Calculated properties

formula & system & method & remark & d_min(Si_ads–W_surf) [Å] & distance from Si to the farthest surface W atom bonded to it [Å] & height relative to the topmost heavy atom of the surface before adsorption [Å] \\
\hline
bare W(110) & Si atom (bonded to 4 W of the surface) of reacted SiH2 (split into Si (on W) and 2 × H (on W)), coverage 0.88 per nm² & r²SCAN+rVV10 & other products may be lower & 2.43 & 2.91 & 1.8 \\